First-principles data

Task: estimate the PBE0-D3(BJ)//ωB97X-D3(BJ) result for Br⁻ production by DEA to gas-phase CrBr2 with CrBr as the neutral fragment (remark: not checked against measurements).
Answer: 0 K thermochemical threshold energy -0.12 eV

Q: What does rev-vdW-DF2 give for SiHCl* on Si-terminated TaSi2(10-12)?
A: The total net Bader charge summed over the adsorbate atoms is -0.45 e, the ΔWF on adsorption, 1.53 nm² per adsorbate is 0.09 eV and the highest adsorbate normal-mode frequency (harmonic approximation) is 1503 1/cm.

Q: What does rev-vdW-DF2 give for the reaction Si(CH3)(N(C(CH3)(NCH3))(CH3))* → Me-amd* + SiCH3* on Ru(0001) (Me-amd: N,N'-dimethylacetamidinate) (remark: this method missed its lab check)?
A: The activation energy from the adsorbed reactant is 0.31 eV.

Q: What does r²SCAN give for a Ga atom (bonded to 4 O at 1.80 to 1.93 Å) in amorphous InGaZnO4 of low density (5.24 g/cm³) (defect-free, quenched sample 3) (remark: such values missed their lab check; a learned potential made the glass)?
A: The quadrupole interaction constant C_Q of the ⁷¹Ga nucleus is 19.2 MHz and the asymmetry parameter η of the electric field gradient tensor is 0.79.

Task: estimate the transition-state theory on rev-vdW-DF2//r2SCAN+rVV10 result for the reaction BuSH → SBu* + H* (by S-H scission, opening one of the surface's Si-Si bonds; BuSH = butanethiol) on H-terminated Si(100)-(2×1), one H per surface dimer atom (1.18 nm² supercell, gas pressure 10 Pa) (remark: this method missed its lab check on sticking probabilities).
Answer: kB T² d ln k/dT for the reaction from the adsorbed state at 250 °C 1.28 eV, log10 of the forward rate constant from the adsorbed state (s⁻¹) at 250 °C 0.0, log10(k_rev/s⁻¹) at 250 °C -3.7 and log10 of the fraction of impinging molecules that react at 250 °C -14.0

Q: What does HSE06 give for Al0.67Sc0.33N (wurtzite), B content 12.5% of cation sites (fully relaxed Al26Sc16B6N48 supercell, one special quasi-random structure)?
A: The open-circuit longitudinal sound velocity along the c axis is 8.06 km s⁻¹.

Task: estimate the scalar-relativistic r2SCAN result for an isolated neutral P–K atom pair (sign convention: + for a positive K end, state: lowest found).
Answer: μ(R = 1 Å) 3.40 D, μ(R = 1.1 Å) 3.80 D, μ(R = 1.2 Å) 4.24 D, μ(R = 1.3 Å) 4.66 D, μ(R = 1.4 Å) 5.05 D and μ(R = 1.5 Å) 5.37 D

Task: estimate the r²SCAN result for a free-standing 0.23 nm thick (111) film of TiAl (P4/mmm) (1 ML film, 300 K, I ∥ [1-10], 4-atom cell indexing) (remark: not checked against measurements; magnetic here, unlike the bulk, perhaps spuriously).
Answer: G_ball/W 3.56 G₀/nm, ballistic Landauer conductance per cross-sectional area G/A 1.19 ×10¹⁵ S/m², specific ballistic conductance (G/A) divided by its bulk value 1.42, electrical conductivity normalized to the bulk value for the same constant relaxation time 1.77 and relative contribution of the majority spin channel to the total ballistic conductance 56 %

Q: What does r2SCAN+rVV10 give for a vacancy of Sn in free-standing monolayer SnO (remark: such values missed their lab check)?
A: The (+/0) defect level above the top of the valence band is 0.04 eV, the (+/0) defect level below the bottom of the conduction band is 3.37 eV, the CTL (+1/0) w.r.t. vacuum is -5.81 eV, the (0/−) defect level above the top of the valence band is 0.95 eV, the (0/−) defect level below the bottom of the conduction band is 2.47 eV and the CTL (0/-1) w.r.t. vacuum is -4.91 eV.

Task: estimate the r²SCAN result for Cl at the Σ27 (115)[1-10] symmetric tilt grain boundary in fcc Cu (substituting on the most open Cu site, one solute atom per 1.00 nm²) (remark: this method missed its lab check).
Answer: segregation energy relative to a substitutional site in bulk Cu (negative = favorable segregation) -0.53 eV

Task: estimate the B2GP-PLYP-D3(BJ)//ωB97X-D3(BJ) result for gaseous EtCp (name: ethylcyclopentadienyl radical).
Answer: adiabatic electron affinity Eea 1.73 eV

Q: What does r2SCAN+rVV10 give for P21/c ZrO2 with 12.5% of the cations replaced by Ce (epitaxial constraint: polar phase (111), biaxial strain +2%, orientation of lowest energy for this phase, 1 SQS, Zr28Ce4O64)?
A: The effective coordination number of Ce is 6.6, the mean Ce bond length is 2.258 angstrom, the effective coordination number of Zr is 6.7, the mean Zr bond length is 2.147 angstrom, the effective coordination number of O is 3.3 and the mean O bond length is 2.154 angstrom.

Task: estimate the r²SCAN result for bcc Mo(100) roughened by 0.5 monolayer of its own atoms on random lattice sites (mean value from 2 model surfaces, 159 Å² per periodic surface cell) (remark: not checked against measurements; the bare face reconstructs in this cell).
Answer: fraction of reflected electrons with conserved in-plane wavevector 0.32 and electron interband reflection coefficient 0.45

Q: What does rev-vdW-DF2 give for AlH(CH3)2 adsorbed on Al/Sc-terminated Al3Sc(111) (remark: some starts fell apart, so it may be short-lived)?
A: The shortest Al(adsorbate)–Al(surface) bond length is 2.68 angstrom, the closest Al(ads)–Sc(surf) contact is 2.80 angstrom, the closest C(ads)–Sc(surf) contact is 2.80 angstrom, the closest H(ads)–Al(surf) contact is 1.84 angstrom, the closest H(ads)–Sc(surf) contact is 2.07 angstrom and the longest Al-C bond length in the adsorbate is 2.00 angstrom.

Q: What does r²SCAN give for chalcopyrite TlCuSe2 (relaxed using the r2SCAN functional) (remark: its Fermi surface is small, so slight doping could change this greatly; it has a gap, or nearly one, in some functional, so may be no metal)?
A: The a-axis ρ₀λ figure of merit in the constant-mean-free-path approximation is 1570 ×10⁻¹⁶ Ω m², the (ρ₀λ)_c, constant mean free path is 2080 ×10⁻¹⁶ Ω m² and the resistivity-mean free path product ρλ in the constant-λ approximation (from the orientationally averaged conductivity) is 1710 ×10⁻¹⁶ Ω m².

Task: estimate the r2SCAN+rVV10 result for a Br atom (bonded to Si; one of 3 alike) of intact adsorbed SiBr4 on clean (010)-oriented NiSi surface (Pnma convention, b shorter than a and c) (surface coverage 0.89 nm⁻²) (remark: the thin slab distorts; the surface is metastable, as it has a lower form; at best metastable, as a reacted form is lower).
Answer: length of the Br–Si bond 2.19 angstrom and z − z(top heavy atom of the adsorbate-free surface) 5.8 angstrom

Task: estimate the PBEsol result for the band of the bend of OH bonded to two Hf (the 2nd highest in wavenumber of 5 such; 2 modes per cell) on amorphous HfO2 surface with 6.7 OH groups per nm² (cell covering 1.2 square nanometres) (remark: such values missed their lab check in r2SCAN+rVV10; one small patch, and a learned potential made the glass).
Answer: intensity-weighted mean harmonic frequency 950 1/cm

Q: What does HSE06 on r2SCAN geometries give for an O atom (bonded to 3 In and 1 Ga at 1.89 to 2.36 Å) in amorphous In-Ga oxide (In:Ga = 3:1) (defect-free, quenched sample 2) (remark: such values missed their lab check; a learned potential made the glass)?
A: The oxygen-17 quadrupolar coupling C_Q is -2.56 MHz.

Q: What does RPBE//PBE0-D3(BJ) give for the gas-phase reaction Al(N(CH3)2)2I → AlH(N(CH3)2)I + CH3NCH2 (remark: not checked against measurements)?
A: The ΔrH(298 K) is 119.5 kJ/mol.

Task: estimate the optB88-vdW//rev-vdW-DF2 result for CHCO adsorbed on the Pt (111) facet (remark: the same calculation in rev-vdW-DF2 missed its lab check).
Answer: reaction energy to form it from the gases CH4, H2O and H2 2.40 eV

Q: What does r2SCAN+rVV10 give for HF adsorbed on non-crystalline SiO2 after drying, with strained, exposed Si atoms and 1.4 free OH per square nanometre (non-dissociative adsorption, θ = 0.69 nm⁻²) (remark: one small patch, and a learned potential made the glass; the surface is metastable, as it has a lower form)?
A: The q_ads (Bader, net) is -0.04 e and the change in vacuum level on adsorption is 0.34 eV.

Task: estimate the HSE06 on r2SCAN geometries result for an extra Ge atom in hydrogenated amorphous silicon carbonitride (SiCN:H) with 39% H (charge 0, mean over cells) (remark: not checked against measurements; the glass is a bond-switching model; a lower path may be missing).
Answer: Em (10 Å, from lowest-energy site) 3.02 eV

Task: estimate the ωB97M-V//ωB97X-D3(BJ) result for gaseous CH2C≡CH (name: propargyl radical).
Answer: energy change of the cation on relaxation from the neutral geometry -0.03 eV and energy change on structural relaxation of the anion after vertical electron attachment -0.24 eV

Q: What does optB88-vdW//rev-vdW-DF2 give for the (102) Rh2Si surface (Pnma) (outer planes as cut: Rh/Si/Si2/Si at depths of 0.0/0.2/0.4/0.6 Å, axes: 5.5 × 3.9 × 7.4 Å) (remark: not checked against measurements)?
A: The work function φ is 5.03 eV.

Q: What does harmonic transition-state theory on RPBE//rev-vdW-DF2 give for the decomposition of chemisorbed or physisorbed Ir(C2H5)F5 to surface-bound Ir(C2H4)F5 and H on Al/Ir-terminated IrAl(110) (remark: the path may rise further; only an estimate, as no saddle converged; further bonds break past the saddle)?
A: The log10 of the rate constant of the forward reaction in s⁻¹ at 200 °C is 5.7, the log10 of the rate constant of the forward reaction in s⁻¹ at 300 °C is 6.7, the log10 of the rate constant of the forward reaction in s⁻¹ at 400 °C is 7.4 and the log10 of the site-normalized backward rate constant in s⁻¹ at unit coverages, 300 °C is 3.8.

Task: estimate the RPBE//r2SCAN+rVV10 result for the reaction 1/2 Cl2(g) → Cl(surface) on Ir(111) surface carrying 7.9 adsorbed chlorine atoms per nm², with no termination before adsorption (simulation cell with a 0.76 nm² cross-section parallel to the surface) (remark: r2SCAN+rVV10 missed its lab check).
Answer: mean ΔE_rxn from zero up to this coverage -1.07 eV and mean ΔE_rxn from 5.2 nm⁻² up to this coverage -0.93 eV

Q: What does a collision-limit estimate on ωB97M-V//PBE0-D3(BJ) give for the gas-phase reaction SbCl → Sb + Cl (remark: not checked against measurements)?
A: The maximum possible log10 k∞ at 200 °C, k∞ in s⁻¹ is -19.2, the maximum possible log10 k∞ at 300 °C, k∞ in s⁻¹ is -13.3 and the maximum possible log10 k∞ at 400 °C, k∞ in s⁻¹ is -9.2.

Task: estimate the r2SCAN+rVV10 result for a free-standing (0001) film of 8 cation layers cut from α (corundum, R-3c) Al2O3 (indexed on a 4.8 × 4.8 × 13.0 Å cell, at +2% biaxial strain, bare) (remark: not checked against measurements; the k-mesh can miss a band edge).
Answer: bulk-referenced electron affinity (average of the two surfaces) 0.39 eV

Task: estimate the r2SCAN+rVV10 result for polar orthorhombic (Pca21) ZrO2 with Al on 3.12% of the cation sites, Y on 3.12% of the cation sites and compensating vacancies on 1.56% of the O sites (stress-free, one quasi-random Zr30AlYO63 cell, uniform polarization reversal through the tetragonal structure) (remark: not checked against measurements).
Answer: ΔEsw (switching barrier) 21.8 meV per formula unit, energy of the polarization-reversed state with respect to the starting state, for a fixed dopant arrangement 10.5 meV per formula unit and c-axis spontaneous polarization, half the polarization change on switching 43.9 μC/cm²

Q: What does CCSD(T)//ωB97X-D3(BJ) give for the loss of one Cd atom from Cd(OH) to give OH in the gas phase (remark: not checked against measurements)?
A: The bond dissociation energy at 0 K is 1.31 eV.

Q: What does RPBE ΔSCF on r2SCAN+rVV10 geometries give for a C atom (bonded to O and Ru; one of 3 alike) of gaseous tricarbonyl(1,3-cyclohexadiene)ruthenium (Ru(chd)(CO)3) (molecule in isolation) (remark: its lab check passed, but lacked some of these elements)?
A: The vacuum-referenced C 1s core-level binding energy calibrated against one experimental peak is 292.72 eV and the ΔEB(C 1s) relative to C bound to 4 H in CH4(g) is 1.88 eV.

Task: estimate the r2SCAN ΔSCF on r2SCAN+rVV10 geometries result for a surface Si atom (bonded to 3 N, and to Cl of the adsorbate; 0.3 Å below the adsorbate-free surface's top heavy atom; one of 2 alike) beside intact adsorbed SiCl4 on pristine β-Si3N4(0001) (surface coverage 0.67 nm⁻²) (remark: its lab check passed, but had no case like this; the surface is metastable, as it has a lower form; at best metastable, as a reacted form is lower).
Answer: Si 2p3/2 BE (vs. E_vac of the adsorbate-free surface, one-point calibration to experiment) 107.08 eV, XPS chemical shift of Si 2p3/2 from the substrate component 0.27 eV, Si 2p3/2 BE shift from the substrate line (initial-state part only) 0.31 eV and final-state contribution to the Si 2p3/2 core-level shift relative to the substrate peak -0.04 eV